1. 3C-SiC (F-43m) at a substitutional P doping level of 7.6×10²⁰/cm³ (1.56% of C sites), periodic array of neutral dopants, at the undoped r2SCAN lattice, no spin-orbit coupling: LAK on r2SCAN geometries (remark: not checked against measurements) doping-induced shift of the lowest level of the split conduction band edge -0.226 eV, spectral weight of the lowest CBM-derived level 33 %, energy of the second-lowest split conduction-band-edge level in the doped crystal relative to the undoped edge -0.020 eV, spectral weight of the second-lowest level of the split conduction band edge 66 %
2. bare, unpassivated amorphous InGaZnO4, Cl atom (bonded to Ta, and to Ga of the surface) of intact adsorbed TaCl5, coverage 0.86 per nm²: r2SCAN+rVV10 (remark: one small patch, and a learned potential made the glass; partly dissociated, with a bond stretched by over 18%; a bond of the surface opens) Cl–Ta bond length 2.76 angstrom, adsorbate–surface Cl–Ga bond length 2.21 angstrom, height relative to the topmost heavy atom of the surface before adsorption 0.7 angstrom
3. Co(CO)3 + SiH3 dissociation channel of the isolated Co(SiH3)(CO)3 molecule: r2SCAN-D4//ωB97X-D3(BJ) (remark: not checked against measurements; the double hybrid and the other functionals disagree) bond strength (BDE, 0 K) 2.31 eV
4. L12 Al3Sc (Pm-3m), Si on Sc's site: r²SCAN (remark: not checked against measurements) relaxation volume -1.2 Å3, strain derivative of the formation energy under tensile biaxial strain in the (001) plane 11 meV/%, strain coefficient of the formation energy for uniaxial stress along [100], tension positive 5 meV/%